First-principles data

Task: estimate the vdW-DF2 result for L10 NiFe [P4/mmm].
Answer: net spin moment 1.70 μB per atom
When Fe0.5Ni0.5 (alloy, Fm-3m) is measured, the saturation moment per atom is 1.56 μB (single crystal, 300 K, disordered, volume magnetization).

Task: estimate the r²SCAN result for Co3P2O8 [P-1].
Answer: density 4.186 g cm⁻³, mean NN distance 1.644 angstrom, a-axis length 4.937 angstrom, unit-cell edge length b 5.143 angstrom, lattice constant c 6.470 angstrom and average of the 4 shortest interatomic distances from the Co site 2.023 angstrom
Measurements on Co3P2O8 (monoclinic, P21/c) find a density of 3.8 g/cm³.

Task: estimate the SevenNet-l3i5 (machine-learned potential) result for Ti3Fe4In [P4/mmm].
Answer: elastic stiffness c44 50.81 GPa, Poisson's ratio (Voigt–Reuss–Hill average) 0.363, longitudinal sound velocity vl (polycrystalline) 6.019 km/s, vt (polycrystal) 2.792 km/s and Debye temperature from elastic constants 393.4 K

Task: estimate the HSE06 result for Zr3TiS8 [Cmmm].
Answer: density 3.608 g cm⁻³, mean NN distance 2.454 angstrom, a-axis length 8.514 angstrom, unit-cell edge length b 8.559 angstrom, lattice constant c 7.301 angstrom and average of the 3 shortest interatomic distances from the S site 2.517 angstrom

Q: What does revTPSS give for LaScRu2O6 [R3]?
A: The net spin moment is 0.20 μB per atom.

Q: What does PBEsol give for CoNi4 [I4/m] (+1.5% [110]/[001] shear strain)?
A: The net spin moment is 0.83 μB per atom.

Q: What does TM give for Ba2ScSe4 [I4/mmm]?
A: The volume is 30.6 Å³ per atom.

Q: What does GAM give for a 2D sheet of ordered MoS1.5Te0.5 (remark: doubtful)?
A: The electron effective mass m* is 0.69 m_0.

Q: What does vdW-DF-cx give for LiFeI4 [P2/m] (spins antiparallel between neighbouring (100) planes) (remark: doubtful: a label or description may not fit the structure that was computed)?
A: The net spin moment is 0.00 μB per atom.

Task: estimate the rVV10 result for La4Bi3Te [P2/c].
Answer: density of states within about 0.4 eV of the Fermi energy 0.389 states/eV per atom

Q: What does r²SCAN give for Y2Ni3MnGe4 [P-4m2] (remark: doubtful)?
A: The spin polarization ratio near the Fermi energy is 1.49 %.

Q: What does GLLB-SC give for HfZrTi2O8 [Cm] (-1.6% biaxial strain in the (001) plane) (remark: doubtful)?
A: The reciprocal of the direction-averaged inverse hole effective mass is 1.428 m_0.